Computed values

Crystal	Symmetry	Theory	Remark	ΔEf [eV/atom]
Zn₆S₂Te₃Se	No. 1	r²SCAN	-	-0.72
Cd3Hg2SeTe4	R3m	TM	doubtful: it includes the strain energy of another functional's geometry	-0.24